monoclinic TaBiBa2O6
functional: HSE06
mean atomic volume: 15.7 Å3/atom

CdHfO3 (cadmium hafnate) (Pnma, No. 62), temperature: 300
functional: Boltzmann equation in PET-MAD, on a structure that the potential relaxed and DFT didn't
MLIP-BTE fraction of phonon thermal conductivity arising from intermode tunneling at 300 K: 12 %
4-phonon scattering normalised by total scattering for heat-transporting modes at 300 K (phonon Boltzmann equation, MLFF): 12 %
mean free path above which phonons carry half of the heat at 300 K (Boltzmann transport, machine-learned potential): 8.9 nm